| crystal | space group | method | C_abs/V of a small sphere in water (400–700 nm) [μm²/μm³] | C_abs/V of a small sphere in water (700–1350 nm) [μm²/μm³] |
|---|---|---|---|---|
| Fe2MnSn | No. 107 | DFT-r2SCAN | 13 | 4.5 |
| Ag6Zn2Ga3 | No. 166 | DFT-r2SCAN | 9.4 | 1.6 |
| LaPt2Cu | No. 166 | DFT-r2SCAN | 15 | 4.5 |
| ScAg6Zn8 | No. 148 | DFT-r2SCAN | 13 | 2.6 |
| PtSe | No. 166 | r2SCAN+rVV10 | 17 | 6.5 |
| Y2RhCu | No. 225 | DFT-r2SCAN | 25 | 8.3 |
| ErH3 | No. 165 | DFT-r2SCAN | 3.4 | 0.01 |
| face-centered cubic Pt | - | DFT-r2SCAN | 11 | 1.8 |
| La2BiSe | No. 166 | r2SCAN+rVV10 | 12 | 12 |
| Zr6Ru5Pd | No. 71 | DFT-r2SCAN | 12 | 5.5 |
| SrPdSn4 | No. 63 | DFT-r2SCAN | 15 | 3.5 |
| Mg8Rh | No. 139 | DFT-r2SCAN | 11 | 3.5 |
| Y3Pd2Zn | P4/mmm | DFT-r2SCAN | 29 | 6.7 |
| Y3MgPd8 | No. 160 | DFT-r2SCAN | 17 | 5.7 |
| Sr2FeTiO6 | Fm-3m | r2SCAN+U | 4.7 | 23 |
| Sr2AgSb2 | No. 12 | r2SCAN+rVV10 | 12 | 2.0 |
| Sr7Ge3N2 | No. 65 | DFT-r2SCAN | 14 | 3.6 |
| ScNi8P2 | No. 12 | DFT-r2SCAN | 19 | 4.6 |
| C15 CaAl2 | Fd-3m | DFT-r2SCAN | 17 | 5.4 |
| HfZr3Sn2N2 | No. 156 | DFT-r2SCAN | 15 | 5.7 |
| MgAg2In2 | No. 164 | DFT-r2SCAN | 8.3 | 4.7 |
| TiCoPdGa | No. 216 | DFT-r2SCAN | 10 | 5.0 |
| LaNiPtSn2 | No. 11 | DFT-r2SCAN | 20 | 6.9 |
| Ag5ZnAl | No. 63 | DFT-r2SCAN | 20 | 3.0 |
| La3Ni3Sb4 | No. 220 | DFT-r2SCAN | 11 | 7.0 |
| La2CuCdAs2O2 | No. 115 | DFT-r2SCAN | 2.4 | 11 |
| La3Au2Ga9 | No. 71 | DFT-r2SCAN | 13 | 4.3 |
| SmCoSi3 | No. 107 | DFT-r2SCAN | 12 | 3.9 |
| MgNiIr2B | P4/mmm | DFT-r2SCAN | 14 | 4.8 |
| Sc5Cu4Au | P4/mmm | DFT-r2SCAN | 27 | 8.7 |
| Ta2Ru5SiB2 | P4/mbm | DFT-r2SCAN | 7.3 | 2.6 |
| La3Pt8Bi | No. 160 | DFT-r2SCAN | 11 | 5.2 |